First-principles data

optB88-vdW predicts that tetragonal Au<sub>2</sub>InSnBiSb (P-4m2, No. 115) (remark: doubtful: it includes the strain energy of another functional's geometry) has an energy of mixing from Au2InSn2Sb and Au2InBi2Sb in the P-4m2 structure of -1.324 meV/atom.